First-principles data

## α-cristobalite SiO2(101) surface with 4.9 single silanol groups per nm², band of the rock of CH3 bonded to Si (mixed with the symmetric Si-C stretch of CH3 bonded to Si; Si-O stretch of O bonded to C and Si; the 2nd highest in wavenumber of 3 such; 2 modes per cell) at the reacting site after the step O-H* + SiMe3(OMe) → O-SiMe2(OMe)* + CH4, 1.6 nm² cell
r2SCAN+rVV10 results
remark: not checked against measurements; the product may have lower forms
out-of-plane IR intensity per cell: 9.2 km/mol

## gaseous MoCp(OMe), name: (cyclopentadienyl)(methoxo)molybdenum
binary-encounter-Bethe (BEB) theory on G0W0 levels//ωB97X-D3(BJ) results
remark: not checked against measurements
rate coefficient for ionization by electron impact (Maxwell–Boltzmann distribution, k_BT_e = 2 eV): 2.5e-15 m³/s
rate coefficient for ionization by electron impact (Maxwell–Boltzmann distribution, k_BT_e = 3 eV): 1.2e-14 m³/s
rate coefficient for ionization by electron impact (Maxwell–Boltzmann distribution, k_BT_e = 5 eV): 5.1e-14 m³/s
rate coefficient for ionization by electron impact (Maxwell–Boltzmann distribution, k_BT_e = 10 eV): 2e-13 m³/s

## Si(100)-(2×1)-H phase with all dimers doubly occupied as H–Si–Si–H, band of the C-H stretch of CH bonded to two C and Hf (8 modes per cell) at the reacting site after the step Si-H* + Hf(MeCp)2Me(OMe) → Si-Hf(MeCp)2(OMe)* + CH4, 1.2 nm² cell
r2SCAN+rVV10 results
remark: the product may have lower forms
intensity-weighted average harmonic wavenumber: 3221 1/cm
Morse-corrected vibrational frequency: 3095 1/cm
harmonic frequency with H replaced by D: 2389 1/cm

## reactant complex of the gas-phase abstraction Co(EtCp)2 + OH → Co(cyclo[C(CHCH3)CHCHCHCH])(EtCp) + H2O, triplet
ωB97M-V//ωB97X-D3(BJ) results
remark: not checked against measurements
enthalpy at 298 K with respect to the infinitely separated reactants: -123.6 kJ mol⁻¹

## C on Si's site with added F near the interface of nitrided SiO2 on the polar faces of 4H-SiC, 3.2 Å into the 4H-SiC from interface 1, the Si face, (0001), of 4H-SiC against nitrided SiO2
TASK results
remark: one site in one model; the same calculation in HSE06 missed its lab check
thermodynamic transition level ε(0/-1) relative to the 4H-SiC valence band maximum: 2.09 eV

## amorphous In-Ga-Zn oxide (In:Ga:Zn = 1:1:2), O atom (neighbours Ga at 1.87 Å (which has 4 O), Zn at 1.94 Å (3 O), Zn at 2.11 Å (4 O), In at 2.26 Å (5 O); 2.51 Å from the defect) at an O vacancy with one H 2.1 Å away (charge 0; as H on metal; the missing O was bonded to 1 In, 1 Ga and 2 Zn; the metals nearest to the vacant site are Zn at 1.6 Å, Zn at 1.9 Å, In at 2.2 Å, Ga at 3.0 Å and Ga at 3.5 Å)
LAK on r2SCAN geometries results
remark: not checked against measurements; a learned potential made the glass; it may ionize in a larger cell; this form is never the stable one in HSE06
¹⁷O isotropic hfcc: -28.2 MHz
smallest-magnitude ¹⁷O A-tensor principal component: -22.7 MHz
¹⁷O HFC tensor principal value of intermediate magnitude: -22.9 MHz
oxygen-17 principal hyperfine parameter A of largest magnitude: -38.9 MHz

## pristine Co(0001), O atom (bonded to 3 Co of the surface) of reacted SOCl2 (split into S (on Co), O (on Co) and 2 × Cl (on Co)), coverage 1.19 per nm²
r2SCAN ΔSCF on r2SCAN+rVV10 geometries results
remark: not checked against measurements; other products may be lower
O 1s BE shift (after adding the work function of the surface without adsorbates, reference: O attached to S in SOCl2 vapor): -4.92 eV
O 1s BE shift, initial-state part (adsorbate-free surface WF added, reference: O bonded to S in gas-phase SOCl2): -0.92 eV
O 1s BE shift due to final-state effects, referenced to O bound to S in SOCl2 vapor (WF of the adsorbate-free surface added to the BE): -4.00 eV

## amorphous oxide of In and Ga in the atomic ratio 1:2, O atom (bonded to 1 In and 2 Ga at 1.97 to 2.12 Å), defect-free, quenched sample 4
r2SCAN results
remark: such values missed their lab check; a learned potential made the glass
¹⁷O QCC (C_Q): 5.05 MHz
quadrupole asymmetry parameter η: 0.41

## As1 Ga1, W_Ga center, in its lowest form at each charge
HSE06 results
remark: the spin is unsure; one charge would lose its carrier to a band
E(0/-) - E_VBM: 1.33 eV
∂(ε(0/-1) − E_VBM)/∂P: -3 meV/GPa
d(E_C − E_T)/dp, 0/-1 level: 120 meV/GPa

## wurtzite GaN with Sr on 4.17% of the cation sites and Zr on 4.17% of the cation sites, stress-free, one quasi-random Ga44Sr2Zr2N48 cell, uniform polarization reversal through the layered hexagonal structure
r2SCAN results
remark: not checked against measurements
ferroelectric switching energy barrier: 434.2 meV per formula unit
E_reversed − E_initial (dopants fixed in place): 6.7 meV per formula unit
spontaneous polarization P_s (half the switched charge along c): 128.0 μC/cm²

## cubic BN (F-43m) doped with Se on 3.12% of the N sites (2.7×10²¹ cm⁻³), periodic array of neutral dopants, at the undoped r2SCAN lattice, no spin-orbit coupling
TASK on r2SCAN geometries results
remark: not checked against measurements
Fermi level relative to the conduction band minimum in the rigid-band model of the undoped host with the same number of electrons: 0.785 eV
g(E_F) of the undoped host in the rigid-band model at equal electron concentration: 5.5e+21 per eV per cm³

## •N≡Ga3 dangling bond with the N replaced by S, near the interface of SiO2 on polar-face Al0.25Ga0.75N, 1.1 Å into the Al0.25Ga0.75N from interface 2, the N face, (000-1), of Al0.25Ga0.75N against SiO2
r2SCAN results
remark: one site in one model; the defect moves or rebonds away from this site; the same calculation in HSE06 missed its lab check
+2/0 CTL relative to the Al0.25Ga0.75N VBM: 0.60 eV